We ran PBE0-D3(BJ)/SMD//B3LYP-D4 on the Si–N bond-breaking reaction between H3PO4 and Si(OH)3-NH2 (silicon nitride in the cluster approximation) under aqueous conditions (1 further explicit water, etchant at 1 mol/L, associative path) (remark: this method missed its lab check; ωB97M-V's Si-N barriers are far below those from measured etch rates) and found that its Gibbs energy of activation at 25 °C taken as the largest increase from the reactants or any preceding minimum is 25.3 kJ mol⁻¹ and its log10 of the Eyring rate constant per bond (s⁻¹) at 25 °C and 1 M etchant is 8.4. We ran rev-vdW-DF2 on RuCl2(CO)3 adsorption on Ru/Si-terminated CsCl-type RuSi(110) (remark: this method missed its lab check on binding energies) and found that its ΔG_ads (harmonic approximation, 200 °C, 10 Pa) is -1.72 eV, its ΔG_ads (harmonic approximation, 300 °C, 10 Pa) is -1.43 eV and its ΔG_ads (harmonic approximation, 400 °C, 10 Pa) is -1.14 eV. We ran PBEsol on r²SCAN geometries on an O vacancy (2.0 Å into the amorphous HfO2 from the electrode's outer plane; nearest its centre are O at 1.7 Å, Hf at 1.7 Å and Hf at 1.8 Å) in a stack of amorphous HfO2 sandwiched between TiN(001) electrodes (remark: atoms' shifts narrowly missed their lab check; one small model of the interface; the stack has a lower, rebuilt form) and found that its defect-induced initial-state O 1s binding-energy shift averaged over 2 atoms 2.9 Å from the defect center (lower-valued of 2 site types at that distance) is 0.06 eV, its initial-state contribution to the defect-induced O 1s binding-energy shift ΔE_B of an individual atom 2.9 Å from the defect center (algebraically higher of 2 distinct shifts at that distance) is 0.16 eV, its defect-induced initial-state N 1s CLS of a single atom at 2.9 Å from the centre of the defect is 0.07 eV, its defect-induced initial-state N 1s CLS of a single atom at 3.0 Å from the centre of the defect is 0.07 eV, its change in O 1s binding energy on introducing the defect (initial-state model, 3-atom average at 3.2 Å from the defect centre) is 0.06 eV and its defect-induced initial-state Hf 4f CLS of a single atom at 3.4 Å from the centre of the defect is 0.53 eV. We ran scalar-relativistic LDA on a free pair of neutral sulfur and lutetium atoms (lowest state found, classical two-body scattering using the repulsive portion of V(R), COM collision energy) (remark: not checked against measurements) and found that its momentum transfer cross-section σ_mt at a collision energy of 100 eV is 3.93 Å², its momentum transfer cross-section σ_mt at a collision energy of 300 eV is 2.45 Å², its momentum transfer cross-section σ_mt at a collision energy of 1000 eV is 1.29 Å² and its momentum transfer cross-section σ_mt at a collision energy of 3000 eV is 0.666 Å². We ran r²SCAN ΔSCF on r²SCAN+rVV10 geometries on a surface Ga atom (bonded to 3 O, and to Cl of the adsorbate; 1.9 Å below the adsorbate-free surface's top heavy atom) beside reacted SiH2Cl2 (split into ClH2Si (on O and Zn) and Cl (on Ga)) on bare non-crystalline InGaZnO4 (surface concentration Γ = 0.86 nm⁻²) (remark: its lab check passed, but had no case like this; one small patch, and a learned potential made the glass; other products may be lower) and found that its gallium 2p3/2 core-electron binding energy shift (ΔCEBE) from the same level in the substrate is 0.32 eV, its initial-state Ga 2p3/2 chemical shift referenced to the substrate signal is 0.14 eV and its final-state relaxation term in BE(Ga 2p3/2) − BE(substrate Ga 2p3/2) is 0.18 eV. We ran r²SCAN+rVV10 on t-ZrO2:Sr (P42/nmc) with 6.25% Sr on the cation sublattice and 3.12% charge-compensating V_O on the O sublattice (ε_xx = ε_yy = 0% referred to the polar phase's (001) plane, this phase's own lowest-energy orientation, one SQS realization, Zr30Sr2O62) (remark: the tetragonal cell is distorted, and is tetragonal only on average) and found that its mass density is 5.892 g/cc and its effective polar phonon frequency is 235 cm^-1. We ran r²SCAN+rVV10//rev-vdW-DF2 on HCOOH(ads) on Ru(0001) with an initial EtCp coverage of 1.3 per nm² (1.59 nm² of surface per periodic cell) (remark: the same calculation in rev-vdW-DF2 missed its lab check on clean surfaces; the clean surface's cell may differ in width) and found that its ΔΔE_ads vs. clean surface (positive = weaker binding) is 0.10 eV. We ran r²SCAN+rVV10 on the reaction HBr(g) → HBr(surface, split or whole) on restructured clean m-HfO2(001) after adsorption of 2.8 HBr molecules per nm² (simulation cell with a 1.05 nm² cross-section parallel to the surface) (remark: not checked against measurements) and found that its cumulative average reaction energy up to this coverage, starting from zero is -2.17 eV and its incremental reaction energy, averaged from 0.9 per nm² up to this coverage is -1.78 eV. When Si(OEt)4 adsorbed on bare CoSi2(111), ending in a Si-Co-Si trilayer (adsorbed without dissociation, 0.91/nm²) is calculated with r²SCAN+rVV10 (remark: not checked against measurements), the energy of adsorption, negative when adsorption is favorable is -1.71 eV. We ran RPBE//rev-vdW-DF2 on the decomposition of adsorbed cyclo[CH2CH2CHCHCH] to adsorbed cyclopentadiene and adsorbed H on Pt(111) and found that its reaction barrier measured from the adsorbed reactant is 0.89 eV. We ran r2SCAN on Te grain-boundary diffusion in fcc Ag along the Σ5 (310)[001] symmetric tilt boundary (remark: this method missed its lab check) and found that its sum of migration energy along [001] and any defect formation energy is 0.81 eV, its sum of migration energy along [1-30] and any defect formation energy is 0.93 eV, its activation energy in the easiest direction minus the bulk value is -0.38 eV and its lowest grain-boundary diffusion activation energy relative to bulk, including the segregation energy is -1.03 eV. We ran HSE06 on YB6 in Pm-3m (at the r2SCAN equilibrium geometry) and found that its Sharvin conductance per unit area through the (001) plane is 0.498 ×10¹⁵ S/m², its Sharvin conductance per unit area through the (110) plane is 0.459 ×10¹⁵ S/m² and its Sharvin conductance per unit area through the (111) plane is 0.469 ×10¹⁵ S/m². When Si–Ge bond scission in aqueous SiH2(GeH3)-GeH3, a molecular model of SiGe, by H2O with the aid of H3PO4 (3 extra explicit H2O, [etchant] = 1 M, direct route, no adduct) is calculated with ωB97M-V/SMD//B3LYP-D4 (remark: this method missed its lab check; ωB97M-V's barriers for Ge and SiGe are far above those from measured etch rates), the Gibbs energy of activation at 25 °C taken as the largest increase from the reactants or any preceding minimum is 133.2 kJ mol⁻¹, the log10 of the Eyring rate constant per bond (s⁻¹) at 25 °C and 1 M etchant is -10.5 and the log_10 of the per-bond second-order Eyring rate constant (M⁻¹ s⁻¹) at 25 °C in the dilute limit is -10.5. When the reaction AlH2Cl* → AlH2* + Cl* on Mo(110) is calculated with harmonic transition-state theory on rev-vdW-DF2 (remark: this method missed its lab check on barriers; no saddle, as the path falls straight to the products), the log10 of the forward rate constant in s⁻¹ at 200 °C is 12.2, the log10 of the forward rate constant in s⁻¹ at 300 °C is 12.2, the log10 of the forward rate constant in s⁻¹ at 400 °C is 12.2, the log10 of the reverse reaction rate per site in s⁻¹ at unit coverages and 300 °C is 10.3 and the base-10 logarithm of the reactive sticking coefficient at 300 °C is 0.0. When cyclo[CH(SiI)CHCHCHCH]* -> (Cp)* + SiI* on Si-terminated NiSi2(111) is calculated with harmonic transition-state theory on rev-vdW-DF2 (remark: this method missed its lab check on barriers), the log10 of the forward rate constant in s⁻¹ at 200 °C is 9.1, the log10 of the forward rate constant in s⁻¹ at 300 °C is 9.9, the log10 of the forward rate constant in s⁻¹ at 400 °C is 10.6 and the log10 of the reverse reaction rate per site in s⁻¹ at unit coverages and 300 °C is 9.8. We ran PBEsol on HSE06 geometries on interstitial F next to interstitial H in wurtzite GaN in P63mc (charge +1, spin 1/2, about C1 symmetry, nucleus: Ga with 4 N at 1.89 to 1.94 Å, 1.89 Å from the atom with the most spin) (remark: a lower, rearranged state exists) and found that its ⁶⁹Ga quadrupole coupling constant is 26.0 MHz and its atomic spin population (Voronoi partitioning) is -0.003 electrons. We ran ωB97M-V//r²SCAN+rVV10 on the reaction Hf(HCOO)* + HCOOH(g) → Hf(HCOO)2* + H* (on O) at a top Hf atom (originally bonded to 6 O) on bare m-HfO2(-111) surface (simulation cell with a 1.31 nm² cross-section parallel to the surface) (remark: not checked against measurements; a state may be metastable) and found that its reaction energy of ligand uptake is -2.14 eV. We ran ωB97M-V//ωB97X-D3(BJ) on gaseous Ir(C2H4)(CO) (name: carbonyl(ethylene)iridium) and found that its E(cation//cation) − E(cation//neutral) is -0.46 eV and its ΔE for anion relaxation from the neutral equilibrium structure is -0.55 eV. When a Cu_{Co} center in Co in Fm-3m is calculated with RPBE (remark: this method missed its lab check), the change in defect formation energy at -1.5% volumetric strain under hydrostatic deformation is 18 meV, the change in defect formation energy at +1.5% volumetric strain under hydrostatic deformation is -18 meV, the formation energy relative to the unstrained crystal at -2% biaxial strain in the (111) plane is 33 meV, the formation energy relative to the unstrained crystal at +2% biaxial strain in the (111) plane is -36 meV, the ΔE_f at -1% strain under uniaxial stress along [100] is 2 meV and the ΔE_f at +1% strain under uniaxial stress along [100] is -4 meV. When interstitial Ta in β-Si3N4 in P63/m (charge +1, spin 1, about S6 symmetry, nucleus: Si with 4 N at 1.72 to 1.76 Å, 3.48 Å from the atom with the most spin, mean of 6 alike) is calculated with HSE06 (remark: the isotropic part lacks core polarization), the ²⁹Si HFC A_xx (principal value of smallest magnitude) is -6.43 MHz, the median-magnitude eigenvalue of A(²⁹Si) is -6.57 MHz and the ²⁹Si principal hyperfine coupling constant of largest magnitude is -7.75 MHz. We ran harmonic transition-state theory on rev-vdW-DF2 on the reaction Al(Me-amd)* → Al* + Me-amd* on Al/Ni-terminated NiAl(110) (Me-amd: N,N'-dimethylacetamidinate) (remark: this method missed its lab check on barriers; the saddle has no imaginary mode on a rigid slab; DFT didn't follow the whole path) and found that its log10 of the forward rate constant in s⁻¹ at 200 °C is -2.4, its log10 of the forward rate constant in s⁻¹ at 300 °C is -0.2, its log10 of the forward rate constant in s⁻¹ at 400 °C is 1.4 and its log10 of the reverse reaction rate per site in s⁻¹ at unit coverages and 300 °C is 10.5. We ran HSE06 on r²SCAN geometries on an O atom (bonded to 3 In; 3.11 Å from the defect) at an O vacancy holding two H (charge +2; as one H on metal and a hydroxyl; the missing O was bonded to 3 In and 1 Zn; nearest metals In at 1.9 Å, In at 2.3 Å, Zn at 2.6 Å, In at 2.8 Å and In at 3.4 Å) in a-InGaZnO (In:Ga:Zn = 10:1:1) (remark: such values missed their lab check; a learned potential made the glass) and found that its nuclear quadrupole coupling constant C_Q of ¹⁷O is -3.68 MHz. We ran r²SCAN-D4//ωB97X-D3(BJ) on the electron-impact fragmentation of ZrF4(CO) gas into the anion ZrF4⁻ and the cation CO⁺ (remark: not checked against measurements) and found that its thermochemical threshold at 0 K is 13.55 eV. When 1T-PtSe2 (monolayer, free-standing), defect: K adatom is calculated with r²SCAN+rVV10 (remark: depends on the cell's size; not checked against measurements), the E_f(q = 0), μ_K = μ(bcc K) is -1.22 eV.